First-principles data

## LiCa4TaNb2O12 in I4/mmm
MN15 results
calculated direct band gap: 6.094 eV

## FHHgO in Pmn21, on the lattice of HCdOF
r2SCAN meta-GGA results
calculated direct band gap: 0.486 eV

## Rb2SnCl4I2 in I4/mmm
DD-r²SCANH results
calculated direct band gap: 3.569 eV
median optical transition energy: 10.37 eV

## ordered Mo0.5W0.5S1.75Te0.25 in P3m1, +0.8% uniaxial strain along [11-20]
rev-vdW-DF2 results
calculated direct band gap: 1.048 eV